Compound & Case & Functional & Remark & Result \\
\hline
vacancy-compensated La-doped Pca2₁ HfO$_2$, La on 6.25% of cation sites and vacancies on 1.56% of O sites & (001) film at 0% biaxial strain, one quasi-random Hf30La2O63 cell & r²SCAN & not checked against measurements & unit-cell dimension a 5.281 Å; unit-cell dimension along the b axis 5.057 Å; unit-cell dimension along the c axis 5.107 Å \\
layered hexagonal (held flat) AlN with Mg on 12.5% of the cation sites and Zr on 12.5% of the cation sites, with the dopants filling whole columns along c & stress-free, Al36Mg6Zr6N48 cell & r²SCAN+rVV10 & not checked against measurements & unit-cell dimension a 3.368 Å; unit-cell dimension along the c axis 4.315 Å \\